Calculated properties

crystal  space group  case  theory  remark  formation energy per atom [eV per atom]
Gd4Ge6Os7  Im-3m  -  PBE+U  -  -0.3
BInN3Sc  P3m1  -  PET-MAD-S 1.6 (machine-learned potential)  -  -0.1
O2Ru  -  freestanding sheet  MACE-MPA-0 (machine-learned potential)  -  -0.9
MgInAlO4  R3m  -  PBE+D4  doubtful: it includes the strain energy of another functional's geometry  -2.5